First-principles data

With HSE06, we obtain for a vacancy of O in θ-Al2O3 in C2/m (charge -1, spin 1/2, on the O site with 3 Al at a mean 1.79 Å, about Cs symmetry, nucleus: Al with 5 O at 1.89 to 2.07 Å, with the most spin) (remark: the isotropic part lacks core polarization) a principal ²⁷Al hyperfine coupling of smallest magnitude of 769 MHz, a ²⁷Al principal hyperfine constant A_ii (middle in magnitude) of 769 MHz and a principal ²⁷Al hyperfine coupling of largest magnitude of 833 MHz. Calculations on a N_Al center in aluminum nitride (charge -1, spin 1/2, about Cs symmetry, nucleus: Al with 4 N at 1.87 to 2.06 Å, 3.12 Å from the atom with the most spin, mean of 2 alike) with HSE06 (remark: the isotropic part lacks core polarization) yield a principal ²⁷Al hyperfine coupling of smallest magnitude of 24.5 MHz, a ²⁷Al principal hyperfine constant A_ii (middle in magnitude) of 24.9 MHz and a principal ²⁷Al hyperfine coupling of largest magnitude of 32.4 MHz.